{"compound": "rhombohedral Ga2Al5P7", "space_group": "R3m", "system": "-1% axial strain in the [11-20] direction", "method": "GGA-PBEsol", "remark": "doubtful", "electron effective mass [m_e]": 0.34}
{"compound": "trigonal RbInBiH", "space_group": "P3m1", "method": "r²SCAN", "remark": "doubtful: the gap is so narrow that the bands may be inverted", "electron effective mass [m_e]": 0.03}
{"compound": "triclinic C18H8B2N4O4", "space_group": "P-1", "system": "P = 1 GPa", "method": "r2SCAN+rVV10", "remark": "doubtful", "electron effective mass [m_e]": 2.20}
{"compound": "NaAgTa2N4", "space_group": "P1", "system": "at 4 GPa", "method": "GGA-PBEsol", "electron effective mass [m_e]": 0.52}
{"compound": "rhombohedral ordered Mg0.5Hg0.5Se", "space_group": "R3m", "method": "revTPSS", "electron effective mass [m_e]": 0.05}
{"compound": "Ba5N2SeS", "space_group": "Cm", "method": "HLE17", "electron effective mass [m_e]": 0.66}
{"compound": "BaMnS2O8", "space_group": "R-3", "method": "r²SCAN", "remark": "doubtful", "electron effective mass [m_e]": 8.66}
{"compound": "orthorhombic Ca3YNP2", "space_group": "Immm", "system": "+0.75% axial strain in the [001] direction", "method": "r²SCAN", "electron effective mass [m_e]": 0.29}
{"compound": "triclinic C2H6N10S2", "space_group": "P-1", "method": "HSEsol", "electron effective mass [m_e]": 2.58}
{"compound": "monoclinic Hf2Ti2SnS10", "space_group": "C2/m", "system": "biaxial ε∥ = +1.6%, (100) plane", "method": "rev-vdW-DF2", "electron effective mass [m_e]": 0.69}
{"compound": "defect chalcopyrite mercury gallium selenide", "space_group": "I-4", "system": "+1% axial strain in the [001] direction", "method": "GLLB-SC", "electron effective mass [m_e]": 0.14}
{"compound": "WSe2", "space_group": "P-6m2", "method": "r2SCAN+D3(BJ)", "electron effective mass [m_e]": 0.58}